Calculations on the band of the O-C stretch of CH2 bonded to C and O (the highest in wavenumber of 3 such; one mode per cell) at the reacting site after the step O-H* + Hf(OEt)4 → O-Hf(OEt)3* + EtOH on α-cristobalite SiO2(101) with 4.9 single silanols per nm² (1.6 nm² cell) with r²SCAN+rVV10 (remark: not checked against measurements; the product may have lower forms) yield an IIR per cell (E ⊥ surface) of 1.8 km/mol.
With r2SCAN meta-GGA, we obtain for an O atom (of a hydroxyl; neighbours Ga at 1.86 Å (which has 5 O), In at 2.11 Å (6 O); H at 1.015 Å; 1.01 Å from the defect) at interstitial H (charge +1; as a hydroxyl; nearest metals Ga at 2.3 Å, In at 2.7 Å, In at 2.7 Å, In at 2.9 Å and In at 2.9 Å) in a-InGaZnO (In:Ga:Zn = 3:1:2) (remark: such values missed their lab check; a learned potential made the glass; includes a lasting rearrangement of the glass) an oxygen-17 quadrupolar coupling C_Q of 5.76 MHz and an asymmetry ηQ of the quadrupole coupling tensor of 0.48.
With ωB97M-V//r²SCAN+rVV10, we obtain for the ligand transfer F* + SiF2Cl2 → Cl* + SiF3Cl, which hands Cl to a top Hf atom (originally bonded to 5 F and 3 O) on fluorinated monoclinic HfO2(-111), with 18.3 F per nm² (1.31 nm² cell) (remark: r2SCAN+rVV10 missed its lab check on barriers; other bonds change too; the barrier may be largely the molecule's release from another site; the product has a lower form; the starting site has a lower form; the surface is metastable, as it has a lower form) an overall activation barrier including product desorption (maximum energy increase from any state to a subsequent one) of 1.26 eV.
With G0W0@ωB97X-D3(BJ)//ωB97X-D3(BJ), we obtain for gaseous TiClBr (name: bromochlorotitanium) (remark: not checked against measurements) a binding energy of occupied level 1 counted down from the HOMO, degenerate levels counted once of 8.6 eV, a binding energy of occupied level 2 counted down from the HOMO, degenerate levels counted once of 9.8 eV, a binding energy of occupied level 3 counted down from the HOMO, degenerate levels counted once of 11.0 eV, a binding energy of occupied level 4 counted down from the HOMO, degenerate levels counted once of 11.6 eV, a binding energy of occupied level 5 counted down from the HOMO, degenerate levels counted once of 12.0 eV and a binding energy of occupied level 6 counted down from the HOMO, degenerate levels counted once of 13.1 eV.
Calculations on interstitial Pd in rutile GeO2 (space group P42/mnm) with r²SCAN with HSE06 band edges (remark: a lower state may be missing; less sure for a partly filled d or f shell; an unsure finite-size correction; the host's gap may be too narrow) yield a transition level ε(+3/+4) measured from the VBM of 0.65 eV, a transition level ε(+3/+4) measured down from the CBM of 3.11 eV, a transition level ε(+2/+3) measured from the VBM of 1.72 eV and a transition level ε(+2/+3) measured down from the CBM of 2.03 eV.
With r²SCAN+rVV10, we obtain for an unsupported (101) nanosheet comprising 5 cationic layers of t-Hf0.5Zr0.5O2 (P42/nmc) (indexed on a 3.6 × 3.6 × 5.2 Å cell, Hf and Zr in alternate planes, with 3 H2O taken up on each face per 45 Å² cell) (remark: not checked against measurements; it may have no barrier to the lower form; sensitive to the arrangement of H; only metastable; the k-mesh can miss a band edge) an EA (lower-vacuum-level face) of 1.47 eV.
With TASK, we obtain for V_Si near the nitrided SiO2/4H-SiC interface on the polar faces (3.8 Å into the 4H-SiC from interface 2, the C face, (000-1), of 4H-SiC against nitrided SiO2, at a site bonded to 4 C) (remark: one site in one model; the same calculation in HSE06 missed its lab check) an effective correlation energy U for defect charge q = -2 of 0.46 eV and an effective correlation energy U for defect charge q = -3 of 0.61 eV.
Calculations on the formation of NO* and N* from N2O* on the Mo(110) slab with EtCp preadsorbed at a surface density of 2.3 nm⁻² (1.75 nm² cell) with rev-vdW-DF2 (remark: this method missed its lab check on clean surfaces' barriers; the clean surface's cell may differ in width; the clean surface's value is doubtful) yield an ETS(covered) − ETS(clean), both relative to the gas phase of -0.21 eV.
Calculations on surface-bound CHC(C)CHCHC on aluminum-terminated Ni2Al3(10-11) with rev-vdW-DF2 yield a net Bader charge of the adsorbate of -5.09 e, an adsorbate-induced work function change, one adsorbate per 1.21 nm² of 0.17 eV and a highest harmonic vibrational frequency of the adsorbate of 3037 1/cm.
Calculations on chlorine substituting for oxygen in amorphous InGaZnO4 with a low density of 5.24 g/cm³ (at an O site originally bonded to Ga at 1.82 Å, Ga at 1.89 Å, Zn at 2.03 Å) with DD-PBE0 (remark: a learned potential made the glass; not checked against measurements; one site in one model) yield a Fermi level, counted upwards from the conduction band minimum, at which the ion takes two electrons and parts into a neutral O vacancy and a distant ion (charge +1) of 0.25 eV.
Calculations on an individual platinum adatom on the surface of monolayer 1T-ZrS2 with transition-state theory on HSE06//r²SCAN+rVV10 with r²SCAN+rVV10's prefactor (remark: the same calculation in r2SCAN+rVV10 missed its lab check on barriers) yield a hopping rate per path in the easiest direction at 25 °C of 3.7 s⁻¹, a hopping rate per path in the easiest direction at 100 °C of 870 s⁻¹, a hopping rate per path in the easiest direction at 250 °C of 440000 s⁻¹ and a hopping rate per path in the easiest direction at 400 °C of 1.4e+07 s⁻¹.
Calculations on a C atom (bonded to H and 2 C, and to N of the surface) of intact adsorbed RuCp2 on bare GaN(10-10) surface (coverage 1.01 per nm²) with r²SCAN ΔSCF on r²SCAN+rVV10 geometries (remark: its lab check passed, but had no case like this; partly dissociated, with a bond stretched by over 18%) yield a C 1s binding energy (referenced to the vacuum level of the adsorbate-free surface, calibrated to one measured line) of 290.58 eV.
With PBEsol on HSE06 geometries, we obtain for the N-Y pair (N_O–Y_Zr) in monoclinic zirconia (space group P2_1/c) (charge +3, spin 1/2, on the O site with 3 Zr at a mean 2.09 Å, about C1 symmetry, nucleus: O with 1 N at 1.34 Å and 3 Zr at 2.28 to 2.58 Å, 1.34 Å from the atom with the most spin) a ¹⁷O A_iso of -10.6 MHz, an anisotropic part b of the ¹⁷O hyperfine interaction (A∥ = a_iso + 2b) of -32.3 MHz, a ¹⁷O NQCC of -10.6 MHz and a net unpaired spin inside the atomic Voronoi polyhedron of 0.184 electrons.
With DD-RSH-CAM, we obtain for interstitial Al in MgZnSe2 (space group P-4m2) (an ordered alloy) (remark: a lower state may be missing; a charge may not be stable; this method missed its lab check) a transition level ε(0/+1) measured from the VBM of 3.21 eV, a transition level ε(0/+1) measured down from the CBM of 0.54 eV, a transition level ε(−1/0) measured from the VBM of 3.31 eV and a transition level ε(−1/0) measured down from the CBM of 0.44 eV.
With optB88-vdW//rev-vdW-DF2, we obtain for C2H2 adsorbed on CoSi2(110) exposing both Co and Si atoms (remark: the same calculation in rev-vdW-DF2 missed its lab check on binding energies) a harmonic-oscillator adsorption free energy at 10 Pa, 200 °C of -1.25 eV, a harmonic-oscillator adsorption free energy at 10 Pa, 300 °C of -0.98 eV and a harmonic-oscillator adsorption free energy at 10 Pa, 400 °C of -0.72 eV.
With PBEsol ΔSCF on r²SCAN+rVV10 geometries, we obtain for a Cl atom (bonded to Si of the surface) of reacted Si2Cl6 (split into Cl5Si2 (on Ge) and Cl (on Si)) on bare Si0.5Ge0.5(100) in the p(2×2) buckled-dimer reconstruction (coverage 0.82 per nm²) (remark: not checked against measurements; one random arrangement of the alloy; other products may be lower) a ΔBE(Cl 2p3/2) vs. Cl bonded to Si in Si2Cl6(g) of -2.58 eV.
With r²SCAN+rVV10, we obtain for the etch step (*N)3SiF + HF(g) + HF(g) → (*N)2SiF2 + *NH + HF(g) (HF breaking the Si-N back bond, with a second HF as the proton's relay) on non-crystalline Si3N4 with surface concentrations [NH2] = 4.3 nm⁻² and [NH] = 4.3 nm⁻² (at the Si that starts bonded to F at 1.60, N at 1.73, N at 1.76 and N at 1.78 Å, whose 1.78 Å bond breaks, 1.16 nm² cell) (remark: its edge-sharing tetrahedra may be unusually reactive; one patch of a glass that a learned potential made; one site of one small amorphous model; the surface is metastable, as it has a lower form) a zero-point energy correction to the reaction energy from separated reactants to separated products of 0.13 eV.
With PBEsol + non-self-consistent spin-orbit coupling on rescaled r²SCAN geometries, we obtain for an unsupported 0.71-nm-thick nanosheet with (0001) faces, made of hexagonal WC (tungsten carbide) (space group P-6m2) (5 atomic layers, both faces W-terminated, with 6.8 Cl atoms/nm² adsorbed in an ordered layer on the top face, 300 K, current along [1-100]) (remark: not checked against measurements; the adsorbed atoms are so close that they probably repel and overlap) a ballistic conductance per unit width of 5.10 G₀/nm, a Sharvin conductance per unit cross section GSh/A of 0.559 ×10¹⁵ S/m², a ballistic conductance per area normalized to the bulk value of 1.88, a fraction of bulk conductivity at the same constant scattering time of 1.39 and a fraction of the adsorbate-free film's ballistic conductance along the same lattice direction of 0.830.
With r²SCAN+rVV10, we obtain for a surface Si atom (bonded to 3 Si, and to Cl of the adsorbate; 0.4 Å below the adsorbate-free surface's top heavy atom) beside reacted MoO2Cl2 (split into ClMoO2 (on Si) and Cl (on Si)) on pristine p(2×2)-reconstructed Si(100) with buckled dimers (coverage 0.85 per nm²) (remark: other products may be lower) a minimum bond distance r_min(Si–Si) of 2.32 Å, a Si-Si bond length (max) of 2.40 Å and a Si(surface)-Cl(adsorbate) bond distance of 2.08 Å.
With r²SCAN molecular dynamics, we obtain for one impact of a neutral 25 eV Ar atom on substrate-free single-layer h-BN (incident along the normal, on a line that passes 0.08 Å from N at the top and 1.38 Å from B at the top, slab at 0 K, at the moment of the greatest force on the projectile) (remark: one trajectory, not a mean) a total force on the impinging particle of 26.5 eV/Å, a projectile distance to the closest nitrogen atom of 1.73 Å, an instantaneous penetration depth of the projectile from the topmost host atom (negative above it) of -1.41 Å and a projectile KE of 10.11 eV.
With r²SCAN+rVV10, we obtain for Y/h-BN free-standing monolayer with a pentagon-heptagon grain boundary, tilt angle 21.8°, homoelemental N-N bonds (one Y atom) (remark: not checked against measurements; a trap on the path costs more to leave; from below, a trap on the path costs more to leave; the highest hop lies on one face, not in the crossing) a permeation barrier through the sheet from the upper side, relative to the adsorption site where the atom lands of 0.38 eV and an energy barrier for penetration through the sheet from below, measured from the landing site of 0.62 eV.
Calculations on a single adatom of Co on Cu(111) with one quarter of its top-layer sites taken by Mo with DFT (PBEsol) (remark: the same calculation in r2SCAN+rVV10 missed its lab check on metal adatoms; functionals disagree on its spin; the added element's arrangement is assumed) yield an adsorption energy relative to the free atom (negative = bound) of -4.310 eV.
Calculations on Al(CH3)2Cl* → Al(CH3)Cl* + CH3* on Al3Ti(110) with Al termination and a CH3CH(CH3)O precoverage of 3.6 per nm² (1.4 nm² cell) with rev-vdW-DF2 (remark: this method missed its lab check on clean surfaces' barriers; the layer rearranges into a higher form than its reference, and a lower one may exist; an adsorbed state may be short-lived; no saddle, and the path may rise further) yield a barrier along the proposed path, relative to the adsorbed reactant of 0.39 eV.
Calculations on an amorphous ternary oxide containing indium and gallium in a mole ratio of 2 to 1 (defect-free, quenched sample 7) with LAK ΔSCF on r²SCAN geometries (remark: such values missed their lab check; a learned potential made the glass) yield a change in the site-averaged binding-energy spacing ΔEB(O 1s − In 3d) on going from crystalline In2O3 to the sample of -0.01 eV and a Δ(ΔBE) vs. crystalline β-Ga2O3 (mean O 1s BE minus mean Ga 2p BE) of -0.49 eV.
With PBE0-D3(BJ) on r²SCAN+rVV10 geometries, we obtain for the reaction Si-O + CH3OH → Si-OCH3 + H-O of one molecule with one Si-O bond in Zn2SiO4 glass (at one 1.66 Å bond picked as typical, with the attacked Si bonded to 4 O, and the leaving O to 2 Si and 1 Zn at angles of 120° and 121° to the bond) (remark: a learned potential made the glass) a calculated band gap at Γ of the host cell before the molecule is added of 4.84 eV, a calculated Γ-point band gap of the supercell in the pre-reaction complex of 4.74 eV and a calculated Γ-point band gap of the product supercell of 4.82 eV.
Calculations on one Ne atom in GeS2 glass (at one cell's lowest site, centred 3.36 Å from the nearest atom of the undisturbed glass, closest contact Ne to Ge 3.40 Å) with PBE0-D3(BJ) on r²SCAN+rVV10 geometries (remark: not checked against measurements; a learned potential made the glass) yield an incorporation energy relative to the isolated gas species (negative if bound) of -0.06 eV.
Calculations on the S-N pair (S_C–N_i) in 4H-silicon carbide (on the hexagonal site of C, net spin 1 μB at charge 0 and 0 μB at charge -1, in a metastable form at charge -1) with DD-r²SCAN (remark: one charge is never the lowest (negative U)) yield a mass-weighted lattice relaxation ΔQ between the 0 and -1 charge states of 0.93 amu^½ Å and a ΔR_max between charge states 0 and -1 of 0.11 Å.
Calculations on AlN:Mg,Zr (16.7 and 16.7 cat%, respectively), layered hexagonal structure with the layers fixed flat (clamped to the wurtzite phase's (0001) plane at -2% biaxial strain, one quasi-random Al32Mg8Zr8N48 cell) with r²SCAN+rVV10 yield an ECN of N of 3.3 and a d_mean(N), bond length of 1.848 Å.
With DFT-LDA, we obtain for polar orthorhombic (Pca21) ZrO2 with Ba on 6.25% of the cation sites and compensating vacancies on 3.12% of the O sites ((111) film at 0% biaxial strain, one quasi-random Zr30Ba2O62 cell, lowest unconstrained path found for polarization reversal in 32 formula units) (remark: not checked against measurements) a transition-state energy for polarization switching, relative to the initial polar state of 23.0 meV per formula unit.
With r2SCAN meta-GGA, we obtain for a Sb-for-Hf substitution (Sb_Hf) in cubic HfN (hafnium nitride) (space group Fm-3m) (remark: not checked against measurements) a heat of solution of antimony (references: bulk Sb and bulk Hf) of 7.69 eV.
Calculations on an O atom (bonded to 3 In and 1 Zn; 2.85 Å from the defect) at an O vacancy with one H 2.3 Å away (charge -1; as H on metal; the missing O was bonded to 1 In and 2 Zn; the metals nearest to the vacant site are Zn at 1.5 Å, Zn at 1.6 Å, In at 1.8 Å, In at 3.0 Å and In at 3.7 Å) in amorphous ternary oxide containing indium and zinc in a mole ratio of 5 to 1 with r2SCAN meta-GGA (remark: not checked against measurements; a learned potential made the glass; it may ionize in a larger cell; metals trap two of the electrons, and in HSE06 such forms are almost never as stable as charge +1; without the cell's charged background, about 0.2 eV higher per unit of positive charge; with the core hole its sign may differ) yield an initial-state contribution to the O 1s binding energy shift from the average over O atoms in the defect-free film of 0.03 eV and an O 1s binding energy shift without final-state effects, relative to the same atom in the absence of the defect of -0.09 eV.
Calculations on a Cr-for-Ti substitution (Cr_Ti) in rutile titanium dioxide (charge +1, spin 1/2, about C1 symmetry, nucleus: O with 1 Cr at 1.84 Å and 2 Ti at 2.00 to 2.07 Å, 1.84 Å from the atom with the most spin) with HSE06 hybrid DFT yield a ¹⁷O A_iso of 4.56 MHz, an anisotropic part b of the ¹⁷O hyperfine interaction (A∥ = a_iso + 2b) of -8.65 MHz, a ¹⁷O NQCC of -3.29 MHz, an asymmetry of the EFG tensor of 0.23, a net unpaired spin inside the atomic Voronoi polyhedron of -0.009 electrons and a s-orbital spin population in the atom's PAW sphere of -0.001 electrons.